Computed values

formula; symmetry; case; theory; remark; defect formation enthalpy ΔHf [eV]
molybdenum dichloride dioxide; Cc; neutral vacant Cl site (Va(Cl)) (site 2 of 2), 30-atom supercell, elemental reference states; LDA; doubtful: it includes the strain energy of another functional's geometry; 2.13
Mn2GeS4; Fd-3m; neutral S vacancy, 28-atom cell, from the pure elements; LDA; doubtful: it includes the strain energy of another functional's geometry; 1.57